AlPd$_{5}$Zn$_{4}$(110) slab (P4/mmm), 8.8 Å thick / hybrid DFT (HSE06) / calculated electronic band gap: 0.00 eV
Au$_{3}$Ca$_{4}$Sb (I4/mmm), neutral point defect V$_{\mathrm{Ca}}$, pure-element reservoirs, 32-atom supercell / PET-OMAD-S (machine-learned potential) / energy of formation: 2.22 eV